First-principles data

## Ni impurity at the Σ19 (331)/[1-10] symmetric tilt boundary of fcc Cu, 0.9 solute atoms per nm²
r²SCAN results
remark: this method missed its lab check; the solute's site lies off the boundary plane
segregation energy from its most stable site in bulk Cu (negative if bound) (most stable site): -0.04 eV